DFT results

formula, symmetry, system, method, energy relative to the unstrained cell [meV/atom], "mean in-plane stress, positive in tension [GPa]"
InGa3Al2P6, P-4m2, "-3% biaxial strain in (110), no Poisson relaxation", GFN1-xTB (tight binding), 21.96, -5.586